At the DFT-r2SCAN level, a neutral Eu vacancy defect (VEu) in rock-salt europous oxide (32-atom host supercell) (remark: doubtful) shows a density of electronic states g(E) within roughly 0.4 eV on either side of the Fermi level of 0.698 states/eV per atom and a spin polarisation of the electronic states near the Fermi level of 93.77 %.